DFT results

According to SevenNet-0 (machine-learned potential), the Li_Cu defect (4-fold site) in orthorhombic intermetallic La₂PdCu₃Al₄ (space group C222) (on 1 of 9 sublattice sites) has an energy of substitution of 0.25 eV.